Task: estimate the transition-state theory on RPBE//r2SCAN+rVV10 result for the reaction PH3(g) → PH2* + H* (dissociative adsorption; PH2 goes to the Si atom and H to the Ge atom) at the two atoms of one dimer (bare Si and bare Ge) on clean Si₀.₇₅Ge₀.₂₅(001)-(2×1) strained to Si (−1.0%) (2.36 nm² cell) (remark: r2SCAN+rVV10 missed its lab check on barriers; one random arrangement of the alloy).
Answer: log10(k/s⁻¹) from the adsorbed state at 800 °C 8.9 and log10(k/s⁻¹) from the adsorbed state at 1000 °C 9.5